MgLaZnIn2 (I-4m2) | r2SCAN | volume 24.8 Å³/atom